{"formula": "monoclinic HfO₂(1̄11) hydroxylated to 2.3 bridged and 2.3 terminal OH groups/nm²", "case": "surface O atom (bonded to 2 Hf, and to Ru of the adsorbate; 0.7 Å below the adsorbate-free surface's top heavy atom) beside the adsorbed product of the step O-H* + RuCp2 → O-Ru(C5H5)* + CpH, adsorption density 0.76 nm⁻²", "xc": "HSE06 ΔSCF on r2SCAN+rVV10 geometries", "remark": "its lab check passed, but had no case like this; the product may have lower forms", "EB(O 1s) (adsorbate-free surface E_vac = 0, calibrated to one experimental line) [eV]": 534.80, "O 1s binding energy shift relative to the substrate peak [eV]": -0.39}
{"formula": "am-Al₂O₃ with a surface F concentration of 7.2 at./nm²", "case": "surface O atom (bonded to 2 Al; 2.3 Å below the adsorbate-free surface's top heavy atom) beside reacted InMe3 (split into C2H6In (on F) and CH3 (on Al)), adsorption density 0.90 nm⁻²", "xc": "r2SCAN ΔSCF on r2SCAN+rVV10 geometries", "remark": "its lab check passed, but had no case like this; one small patch, and a learned potential made the glass; the surface is metastable, as it has a lower form; other products may be lower", "EB(O 1s) (adsorbate-free surface E_vac = 0, calibrated to one experimental line) [eV]": 536.06, "O 1s binding energy shift relative to the substrate peak [eV]": -1.66, "initial-state O 1s chemical shift referenced to the substrate signal [eV]": -1.71, "final-state contribution to the O 1s core-level shift relative to the substrate peak [eV]": 0.05}
{"formula": "α-cristobalite SiO₂(101) surface with 4.9 single silanol groups per nm²", "case": "surface O atom (bonded to Si, and to Hf of the adsorbate; 0.3 Å below the adsorbate-free surface's top heavy atom) beside the adsorbed product of the step O-H* + HfCl4 → O-HfCl3* + HCl, adsorption density 0.61 nm⁻²", "xc": "r2SCAN ΔSCF on r2SCAN+rVV10 geometries", "remark": "its lab check passed, but had no case like this; the product may have lower forms", "EB(O 1s) (adsorbate-free surface E_vac = 0, calibrated to one experimental line) [eV]": 537.30, "O 1s binding energy shift relative to the substrate peak [eV]": -0.67, "initial-state O 1s chemical shift referenced to the substrate signal [eV]": -0.02, "final-state contribution to the O 1s core-level shift relative to the substrate peak [eV]": -0.65}